DFT results

compound; system; method; remark; differential reaction energy per molecule from 2.25 to 2.63 molecules/nm² (negative = favorable) [eV]; differential reaction energy per molecule from 2.63 to 3.16 molecules/nm² (negative = favorable) [eV]
(100) face of bare copper; ordered monolayer of the thiol C10H5F17S (R-SH → RS* + ½ H2, R = 1H,1H,2H,2H-perfluorodecyl); optB88-vdW on rev-vdW-DF2 geometries; "not checked against measurements; without the metal adatoms that real thiolates bind; a small difference, which magnifies errors"; -3.2; -2.5